First-principles data

r2SCAN with spin–orbit coupling predicts that Na4Li2SnO5 in I4mm has a spin-orbit-induced spin splitting in the valence band of 0.00 meV and a conduction-band spin splitting of 0.00 meV.

r2SCAN predicts that tetragonal Pd3Cu in I4/mmm, No. 139 has a palladium 4d density of states at the Fermi energy per eV per palladium atom of 1.24 and a copper 3d density of states at the Fermi energy per eV per copper atom of 0.26.